At the r²SCAN+rVV10 on r²SCAN geometries level, one impact of a neutral 50 eV Ar atom on p(2×1)-O/Mo(110) with O at 0.5 ML in 3-fold hollow sites (incident along the normal, on a line that passes 0.72 Å from O 1.1 Å above the top and 0.97 Å from Mo 0.1 Å below the top, slab at 0 K, at the moment of the greatest force on the projectile) (remark: not checked against measurements; one trajectory, not a mean) shows a potential energy relative to the slab at rest and the projectile at infinity of 32.19 eV.